{"compound": "zb-Ga0.75Sc0.25N:B with B on 12.5% of cation sites", "system": "stress-free, one quasi-random Ga30Sc12B6N48 cell", "method": "GGA-PBEsol", "remark": "not checked against measurements", "lattice constant a [Å]": 4.493}
{"compound": "F* on Ru(0001) with 7.9 pre-adsorbed SiF* per nm²", "system": "1.02 nm² cell", "method": "rev-vdW-DF2", "remark": "the layer has a lower arrangement that the search missed; the search may have missed a lower arrangement of the layer", "shortest bond from adsorbate F to surface Ru [Å]": 2.02}
{"compound": "Ag substituting for one Cu atom at a depth of 3.5 Å in Al-terminated θ-CuAl2(001)", "method": "RPBE on rescaled rev-vdW-DF2 geometries", "remark": "the same calculation in rev-vdW-DF2 missed its lab check on pure metals", "substitution energy (Ag taken from solid Ag, Cu returned to solid Cu) [eV]": 0.80}
{"compound": "MoSi2", "space_group": "I4/mmm", "system": "cleavage on the (111) plane, C11b structure, cut between atomic planes 0.37 Å apart, with Si outermost on both sides", "method": "r²SCAN", "traction (at a rigid opening of 1.4 Å) [GPa]": 19.1, "traction (at a rigid opening of 1.9 Å) [GPa]": 8.25, "traction (at a rigid opening of 2.6 Å) [GPa]": 2.72, "traction (at a rigid opening of 3.6 Å) [GPa]": 0.76}
{"compound": "interstitial C at the tetragonal MoSi2(110)/N-terminated TiN(111) interface", "system": "one solute atom per 0.71 nm², matched at 4:9 surface cells, rotated by 0.1°, TiN strained by 0.9% and 0.6%", "method": "RPBE", "remark": "not checked against measurements; an idealized interface, with no sites tried inside the TiN", "segregation energy from an interstitial site in bulk MoSi2 (negative if bound) (most stable site) [eV]": -3.17}
{"compound": "oxidation of the Si–C bond in Si(OSiH3)3-CH3 (a cluster model of a low-k organosilicate dielectric) by aqueous H2O2", "system": "3 further explicit waters, etchant at 1 mol/L, multistep oxidation", "method": "r²SCAN-D4/SMD//B3LYP-D4", "remark": "this method missed its lab check; in ωB97M-V/SMD it lies below a neighboring minimum, so is no barrier from that side", "Gibbs energy of the first transition state relative to the separated reactants (Si-O forms and 2 H transfers, 25 °C) [kJ/mol]": 85.8}
{"compound": "methylated amorphous SiO2 with 2.8 Si-CH3/nm² and 1.4 OH/nm² (model of SiOCH)", "system": "reaction O-[C3H9Si]* + Ru(EtCp)(NC4H4) → O-Ru(NC4H4)* + [C3H9Si]EtCp (Ru(EtCp)(NC4H4) = (ethylcyclopentadienyl)(pyrrolyl)ruthenium) at a full inhibitor layer of (dimethylamino)trimethylsilane (bound by SiMe3(NMe2) + H* → SiC3H9* + C2H7N; 0.7 per nm²), 1.45 nm² cell", "method": "rev-vdW-DF2//r²SCAN+rVV10", "remark": "not checked against measurements; a higher saddle may lie on the way; from a constrained structure, not a true saddle; one patch of a glass that a learned potential made; the slab may have a lower form", "transition-state energy (relative to the separated reactants) [eV]": 3.85, "activation barrier (from the adsorbed state) [eV]": 4.46}
{"compound": "AlMe2Cl adsorbed on fluorinated monoclinic HfO2(001), with 7.6 bridging F per nm²", "system": "coverage 0.95 per nm², intact", "method": "r²SCAN+rVV10", "remark": "one of several forms of this termination; the surface is metastable, as it has a lower form", "shortest bond from adsorbate Cl to surface Hf [Å]": 2.60, "shortest bond from adsorbate Al to surface O [Å]": 1.86, "largest change in Al-Cl bond length on adsorption [Å]": 0.206, "largest change in Al-C bond length on adsorption [Å]": 0.015}
{"compound": "gaseous Rh(OAc)2⁻", "system": "anion of: bis(acetato)rhodium", "method": "ωB97M-V//ωB97X-D3(BJ)", "ground-state spin multiplicity": 1}
{"compound": "H in-diffusion saddle point for the Si termination of Mo3Si(110)", "system": "1.5 H atoms/nm², between its most stable site up to 2.15 Å deep and that 2.15 to 4.3 Å deep", "method": "rev-vdW-DF2", "height of H above the clean surface's top atoms [Å]": -3.75, "distance from H to the nearest Si [Å]": 1.73, "distance from H to the nearest Mo [Å]": 1.77, "Bader charge of H [e]": -0.55}
{"compound": "ScNiP", "space_group": "Pnma, No. 62", "system": "r2SCAN structure, axes b < a < c", "method": "GGA-PBEsol", "remark": "its Fermi surface is small, so slight doping could change this greatly", "ballistic conductance per area (across the (111) plane) [×10¹⁵ S/m²]": 0.0422}
{"compound": "polar orthorhombic (Pca21) ZrO2", "system": "clamped to the polar phase's (111) plane at -3% biaxial strain, in its own lowest orientation", "method": "r²SCAN+rVV10", "remark": "not checked against measurements", "shortest edge of the pseudocubic cell [Å]": 5.017, "middle edge of the pseudocubic cell [Å]": 5.029, "longest edge of the pseudocubic cell [Å]": 5.199}